First-principles data

ωB97X-D3(BJ) predicts that gaseous SnF4(C2H4)⁻ (doublet, anion of: (ethylene)tetrafluorotin) has a narrowest F–Sn–F angle of 89 deg and a widest F–Sn–F angle of 178 deg.